DFT results

When interstitial H in amorphous In-Ga-Zn oxide (In:Ga:Zn = 2:1:2) (charge -1, with H bonded to In at 1.80 Å, Zn at 1.80 Å, and 2.48 Å from the nearest O) is calculated with r²SCAN (remark: a learned potential made the glass; this method's wavenumbers just missed their lab check), the frequency of the highest harmonic H mode is 1533 cm^-1 and the QB(H) is -0.38 e.

We ran r²SCAN on interstitial H in amorphous InGaZnO4 of low density (4.75 g/cm³) (charge -1, with H bonded to Ga at 1.53 Å, and 2.86 Å from the nearest O) (remark: a learned potential made the glass; this method's wavenumbers just missed their lab check) and found that its frequency of the highest harmonic H mode is 2032 cm^-1 and its QB(H) is -0.34 e.

We ran r²SCAN on H interstitial in amorphous In-Ga-Zn-O (In:Ga:Zn = 3:1:2) (q = -1, H–In = 1.79 and 2.06 Å, nearest O at 2.52 Å from H) (remark: a learned potential made the glass; this method's wavenumbers just missed their lab check) and found that its frequency of the highest harmonic H mode is 1605 cm^-1 and its QB(H) is -0.43 e.

When an O vacancy holding one H in amorphous In-Ga-Zn oxide (In:Ga:Zn = 4:2:3) (charge +1, with H bonded to In at 1.99 Å, In at 2.08 Å, and 2.54 Å from the nearest O) is calculated with r²SCAN (remark: a learned potential made the glass; this method's wavenumbers just missed their lab check), the frequency of the highest harmonic H mode is 1049 cm^-1 and the QB(H) is -0.49 e.

When an O vacancy occupied by a single H atom in amorphous In-Ga-Zn-O (In:Ga:Zn = 1:3:6) (q = +1, H–In = 2.04 and 2.05 Å, nearest O at 2.49 Å from H) is calculated with r²SCAN (remark: a learned potential made the glass; this method's wavenumbers just missed their lab check), the frequency of the highest harmonic H mode is 1037 cm^-1 and the QB(H) is -0.49 e.

We ran r²SCAN on an O vacancy holding one H in amorphous In-Ga oxide (In:Ga = 1:2) (charge -1, with H bonded to Ga at 1.61 Å, and 2.71 Å from the nearest O) (remark: a learned potential made the glass; this method's wavenumbers just missed their lab check) and found that its frequency of the highest harmonic H mode is 1680 cm^-1 and its QB(H) is -0.47 e.

When interstitial H in amorphous In-Ga-Zn oxide (In:Ga:Zn = 2:1:3) (charge -1, with H bonded to Zn at 1.61 Å, In at 1.85 Å, and 2.39 Å from the nearest O) is calculated with r²SCAN (remark: a learned potential made the glass; this method's wavenumbers just missed their lab check), the frequency of the highest harmonic H mode is 1783 cm^-1 and the QB(H) is -0.41 e.

When H interstitial in amorphous In-Ga-Zn-O (In:Ga:Zn = 1:1:4) (q = -1, H–Zn = 1.63 and 1.98 Å, nearest O at 2.72 Å from H) is calculated with r²SCAN (remark: a learned potential made the glass; this method's wavenumbers just missed their lab check), the frequency of the highest harmonic H mode is 1491 cm^-1 and the QB(H) is -0.45 e.

We ran r²SCAN on interstitial H in amorphous In-Ga oxide (In:Ga = 2:1) (charge -1, with H bonded to Ga at 1.77 Å, In at 1.88 Å, and 2.21 Å from the nearest O) (remark: a learned potential made the glass; this method's wavenumbers just missed their lab check) and found that its frequency of the highest harmonic H mode is 1388 cm^-1 and its QB(H) is -0.45 e.

We ran r²SCAN on an O vacancy holding one H in amorphous In-Ga-Zn oxide (In:Ga:Zn = 2:1:1) (charge +1, with H bonded to Ga at 1.67 Å, Zn at 1.78 Å, and 2.58 Å from the nearest O) (remark: a learned potential made the glass; this method's wavenumbers just missed their lab check) and found that its frequency of the highest harmonic H mode is 1574 cm^-1 and its QB(H) is -0.47 e.

When an O vacancy occupied by a single H atom in amorphous In-Ga-Zn-O (In:Ga:Zn = 2:3:1) (defect charge -1, H bridging Zn and In at 1.69 and 1.91 Å respectively, H to nearest O 2.51 Å) is calculated with r²SCAN (remark: a learned potential made the glass; this method's wavenumbers just missed their lab check), the frequency of the highest harmonic H mode is 1450 cm^-1 and the QB(H) is -0.43 e.

When an H-occupied O vacancy in amorphous In-Hf oxide with In:Hf = 5:1 (in charge state +1, with hydrogen bound to three indium atoms (2.05, 2.11, 2.30 Å) and 2.54 Å from the nearest oxygen) is calculated with r²SCAN (remark: a learned potential made the glass; this method's wavenumbers just missed their lab check), the frequency of the highest harmonic H mode is 1118 cm^-1 and the QB(H) is -0.53 e.

We ran r²SCAN on an O vacancy holding one H in amorphous In-Ga-Sn-Zn oxide (In:Ga:Sn:Zn = 2:1:1:2) (-1 charge state, H–Ga bond length 1.60 Å, shortest H···O distance 2.57 Å) (remark: a learned potential made the glass; this method's wavenumbers just missed their lab check) and found that its frequency of the highest harmonic H mode is 1769 cm^-1 and its QB(H) is -0.46 e.

We ran r²SCAN on an O vacancy occupied by a single H atom in amorphous In-Ga-Zn-O (In:Ga:Zn = 3:2:1) (defect charge -1, H bridging Ga and In at 1.62 and 2.19 Å respectively, H to nearest O 2.51 Å) (remark: a learned potential made the glass; this method's wavenumbers just missed their lab check) and found that its frequency of the highest harmonic H mode is 1636 cm^-1 and its QB(H) is -0.46 e.

We ran r²SCAN on an H-occupied O vacancy in amorphous In-Ga oxide with In:Ga = 3:1 (-1 charge state, H–In bond length 1.72 Å, shortest H···O distance 2.52 Å) (remark: a learned potential made the glass; this method's wavenumbers just missed their lab check) and found that its frequency of the highest harmonic H mode is 1760 cm^-1 and its QB(H) is -0.39 e.

We ran r²SCAN on H interstitial in amorphous In-Ga-Zn-O (In:Ga:Zn = 3:1:1) (defect charge -1, H bridging Zn and In at 1.66 and 1.93 Å respectively, H to nearest O 2.66 Å) (remark: a learned potential made the glass; this method's wavenumbers just missed their lab check) and found that its frequency of the highest harmonic H mode is 1596 cm^-1 and its QB(H) is -0.46 e.